Calculated properties

Calculations on C15 Al2Y with r2SCAN yield a solar absorptance αs (flat surface) of 41 %, a localised surface plasmon Q factor (−ε1/ε2) for 633 nm light of 0.00, a reflectivity at 633 nm of 62 %, a visible light transmittance of a film 10 nm thick of 14 %, a difference in %R between polarizations (λ = 633 nm) of 0 points and an average interband ε2 from 800 to 2500 nm of 29.8.